Computed values

With DFT-PBEsol, we obtain for ZrO2 in P42/nmc (+3.6% uniaxial strain along [110], other dimensions held) (remark: doubtful) a hole mass (harmonic mean over directions) of 1.349 m_e.

With PET-OMAD-S (machine-learned potential), we obtain for Cd2HgS2Se in P3m1 a bulk modulus of 56 GPa.

Calculations on Ga5As4Sb in R3m (-3% biaxial strain in the (10-10) plane) with vdW-DF-C09 yield an energy relative to the unstrained cell of 17.97 meV/atom and a mean in-plane stress, positive in tension of -4.077 GPa.

With PBEsol+U, we obtain for barium zinc oxysulfide (BaZnOS) in Cmcm (uniaxial strain ∥ [100]: -3%, transverse dimensions constant) an energy relative to the unstrained cell of 7.965 meV/atom and a uniaxial stress, positive in tension of -4.641 GPa.